DFT results

LAK on r²SCAN geometries gives an O atom (bonded to 2 In, 1 Ga and 1 Zn; 2.78 Å from the defect) at an O vacancy holding one H (charge -1; as H on metal; the missing O was bonded to 1 In and 3 Zn; nearest metals In at 1.6 Å, In at 1.8 Å, Zn at 2.0 Å, Zn at 3.6 Å and In at 3.9 Å) in amorphous phase of InGaZnO4 (270 K/ps quench) (remark: such values missed their lab check; a learned potential made the glass; metals trap two of the electrons, and in HSE06 such forms are almost never as stable as charge +1; includes a lasting rearrangement of the glass; the sign means little, as η is near 1) a NQCC C_Q for ¹⁷O of 3.33 MHz.
HSE06 on r²SCAN geometries gives an O atom (bonded to 2 In and 1 Ga; 3.54 Å from the defect) at interstitial H (charge -1; as a hydroxyl; nearest metals Zn at 2.3 Å, Ga at 2.4 Å, Zn at 2.7 Å, In at 2.8 Å and Ga at 2.8 Å) in amorphous In-Ga-Zn-O (In:Ga:Zn = 3:1:2) (remark: such values missed their lab check; a learned potential made the glass; it may ionize in a larger cell; metals trap two of the electrons, and in HSE06 such forms are almost never as stable as charge +1; includes a lasting rearrangement of the glass) a NQCC C_Q for ¹⁷O of -2.77 MHz.